Calculated properties

Within r2SCAN, VN (P63/mmc) (no spin) is found to have a shear modulus of 213 GPa and a Young's modulus of 530 GPa. When VN (Fm-3m) is measured, the shear modulus is 159 GPa (isotropic average). When VN (cubic, Fm-3m) is measured, the Young's modulus is 380 GPa (298 K).

monoclinic NaFe$_4$In$_2$SbO$_{12}$ (P2$_1$/c, No. 14) was studied in r2SCAN+U, where its shear modulus equals 70 GPa and its Young's modulus equals 185 GPa.

LiAg2Cl3 (P-3m1) was studied in r2SCAN, where its shear modulus equals 11 GPa and its Young's modulus equals 30 GPa.

Within r2SCAN, trigonal GdBiO$_3$ (gadolinium bismuth oxide) (P31m, No. 157) is found to have a shear modulus of 38 GPa and a Young's modulus of 103 GPa.

tetragonal Mn$_2$CoGe (manganese cobalt germanide) (I$\bar{4}$m2, No. 119) was studied in r2SCAN, where its shear modulus equals 75 GPa and its Young's modulus equals 187 GPa.

orthorhombic Y-Fe-Os compound YFeOs (Imma, No. 74) was studied in r2SCAN, where its shear modulus equals 66 GPa and its Young's modulus equals 173 GPa.

hexagonal W-Be compound WBe$_2$ (P6/mmm, No. 191) was studied in r2SCAN, where its shear modulus equals 184.8 GPa and its Young's modulus equals 432 GPa.

Within r2SCAN, tetragonal Fe-Co-Al compound FeCoAl$_2$ (I4/mmm, No. 139) is found to have a shear modulus of 111 GPa and a Young's modulus of 269 GPa.

Within r2SCAN, rhombohedral ordered Cd$_{0.75}$Zn$_{0.25}$O (R$\bar{3}$m, No. 166) is found to have a shear modulus of 49 GPa and a Young's modulus of 134 GPa.

antifluorite Ca$_2$Si was studied in r2SCAN+rVV10, where its shear modulus equals 28 GPa and its Young's modulus equals 67 GPa.

Within r2SCAN, murashkoite (FeP) is found to have a shear modulus of 146 GPa and a Young's modulus of 340 GPa.

rhombohedral HgMoSe$_2$ (mercury molybdenum selenide) (R3m, No. 160) was studied in r2SCAN+rVV10, where its shear modulus equals 19 GPa and its Young's modulus equals 51 GPa.